DFT results

SrCoO$_6$I (space group P312), using the SrRhO$_6$I cell parameters / DFT (PBEsol) (remark: doubtful: two programs disagree under PBEsol) / calculated bandgap: 0.99 eV
RbBrF6 (space group R-3m) / hybrid DFT (HSE06) / calculated bandgap: 5.17 eV
Sr2Ru4Ge2AsP (space group Amm2) / HSEsol+SOC / calculated bandgap: 0.00 eV
Hf$_3$TiC$_4$ (space group Pmmm) / r2SCAN-L / calculated bandgap: 0.00 eV
Zr$_3$Si$_3$N$_8$ (space group R-3m) / hybrid DFT (HSE06) / calculated bandgap: 2.12 eV
Mo2Al (space group I4/mmm) / HISS / calculated bandgap: 0.00 eV
Cu$_5$Ni (space group P4/mmm) / hybrid DFT (HSE06) / calculated bandgap: 0.00 eV
MgHgSn$_2$P$_4$ (space group I-4), [001] axis strained by +1.6%, remaining dimensions unchanged / hybrid DFT (HSE06) / calculated bandgap: 1.23 eV